ordered AlP0.5Sb0.5 in #115, -1.2% strain applied along the [110] axis
functional: DFT-PBEsol
volume: 24.5 A^3/atom